DFT results

We ran PBEsol, from the optical spectrum on La<sub>4</sub>Al<sub>3</sub>O<sub>10</sub> (I4/mmm) (wavelength: 555, thickness: 200) and found that its plasma frequency of the Drude term is 1.73 eV.